compound & symmetry & method & thermal expansion coefficient along the c axis at 300 K from a machine-learned potential [ppm/K] \\
\hline
MoHo2Si2 & No. 127 & a learned potential, quasi-harmonic to first order, on a structure that the potential relaxed and DFT didn't & 9.7 \\